When HfZrMoRh (#99) is calculated with PBEsol, the elastic Debye temperature θD is 289.7 K.
When Ga4P3As (#156) (+1% biaxial strain parallel to (11-20), zero out-of-plane strain) is calculated with HISS, the computed electronic band gap is 2.11 eV. In experiments on GaP0.75As0.25 (alloy, F-43m), the band gap is 2.12 eV (300 K, indirect, single-crystal epitaxial film, optical measurement).
We ran r²SCAN-L on ZnZr2Sn (#139) (cell parameters taken from MgZr2Sn) and found that its mean density of states in a window of roughly ±0.2 eV centred on EF is 0.623 states/eV per atom and its mean Fermi speed is 4.542 10⁵ m/s.
We ran PBEsol on wurtzite cadmium telluride (biaxial ε∥ = +0.75%, (11-20) plane) (remark: doubtful) and found that its relative permittivity εr (electronic contribution, averaged over directions) is 9.010 and its directionally averaged long-wavelength refractive index is 3.002. As measured, unstrained CdTe (F-43m) has a refractive index of 2.74 (single crystal, average index). As measured, unstrained CdTe (zincblende, F-43m) has an electronic permittivity of 6.9.
When AuAg4 (I4/m) (at 10 GPa) is calculated with PBEsol, the mean density of states in a window of roughly ±0.2 eV centred on EF is 0.254 states/eV per atom.
We ran r2SCAN on Mg3Ga2O6 (#160) (biaxial ε∥ = -1.6%, (0001) plane) (remark: without LO-TO splitting) and found that its highest optical phonon frequency at Γ is 715 1/cm.
We ran G0W0+BSE on diamond (carbon) (+2.25% shear, axes [001] and [110]) and found that its BSE refractive index at 589 nm is 2.457. In the lab, unstrained C (diamond, Fd-3m) shows a refractive index of 2.42 (average index).
We ran r2SCAN on MgAg2SiS4 (#121) and found that its electron effective mass m* is 0.25 m_e.
When Si5C (#44) (P = 3 GPa) is calculated with r2SCAN, the cell volume per atom is 15.9 Å³ per atom.
When ScZrPSe (#160) is calculated with LDA, the heat of formation is -1.59 eV atom⁻¹.
When Hf3TeSe (Cmcm) is calculated with LDA (VWN) (remark: doubtful: it includes the strain energy of another functional's geometry), the ΔE_mix vs. I4/mmm Hf3Te2 and I4/mmm Hf3Se2 is 11.76 meV per atom.
We ran BEEF-vdW on SrCaPt3Zn (#160) and found that its mean density of states in a window of roughly ±0.2 eV centred on EF is 0.325 states/eV per atom.
We ran r2SCAN on Ti3Sn (#59) and found that its computed electronic band gap is 0.00 eV.
When Zr2InN (R3m) is calculated with HSE06, the cell volume per atom is 17.3 Å³ per atom.
When MgCd5Se4Te2 (#156) is calculated with PET-OMat-S (machine-learned potential), the heat of formation is -0.65 eV atom⁻¹.
We ran HSE06+D3(BJ) on AsSbOS2 (#129) and found that its cell volume per atom is 17.8 Å³ per atom.
We ran HSE06 on MgHgZnCdTe4 (#8) (biaxial ε∥ = -3%, (010) plane) and found that its computed direct band gap is 1.391 eV, its total energy per atom referenced to zero strain is 12.21 meV per atom and its direction-averaged in-plane stress σip (positive for tension) is -1.894 GPa.
When Sr3Ca3PbS8 (R-3m) is calculated with r2SCAN (remark: doubtful), the mh* (harmonic average over directions) is 0.554 m_e.
When Ir2CdGa (#123) is calculated with optB86b-vdW, the mean density of states in a window of roughly ±0.2 eV centred on EF is 0.341 states/eV per atom and the mean Fermi speed is 7.140 10⁵ m/s.
We ran r2SCAN on SrSnV2O8 (#164) (-4.5% biaxial strain parallel to (11-20), zero out-of-plane strain) and found that its total energy per atom referenced to zero strain is 37.19 meV per atom and its direction-averaged in-plane stress σip (positive for tension) is -9.485 GPa.
When BaPdBiO6 (#149) is calculated with r2SCAN, the wavenumber of the lowest-lying optical phonon at the Brillouin zone centre (negative if imaginary) is 88.51 1/cm.
When CsNaHgF6 (#156) is calculated with HSE06, the heat of formation is -1.63 eV atom⁻¹.
We ran HSE06+BSE on ScAlN2 (#156) (biaxial ε∥ = +2%, (11-20) plane) and found that its Eb (lowest direct exciton) is 0.313 eV, its lowest bright exciton energy is 3.959 eV and its BSE refractive index at 589 nm is 2.546.
We ran SevenNet-0 (machine-learned potential) on Cu2ZnPbS4 (#121) and found that its elastic stiffness coefficient c44 is 19.46 GPa, its polycrystalline Poisson's ratio ν (Hill average) is 0.389, its longitudinal sound velocity vl (polycrystalline) is 3.996 km s⁻¹, its polycrystalline transverse sound velocity is 1.706 km s⁻¹ and its elastic Debye temperature θD is 207.3 K.